Calculated properties

Calculations on a surface O atom (bonded to In, and to W of the adsorbate; 0.6 Å above the adsorbate-free surface's top heavy atom) beside the adsorbed product of the step O-H* + WF6 → O-WF5* + HF on bixbyite-phase In2O3(111) after hydroxylation, with 3.4 OH/nm² in bridging positions (coverage 0.56 × 10¹⁴ cm⁻²) with r2SCAN ΔSCF on r2SCAN+rVV10 geometries (remark: its lab check passed, but had no case like this; the product may have lower forms) yield an initial-state part of the O 1s shift (relative to the substrate's own line) of 1.92 eV.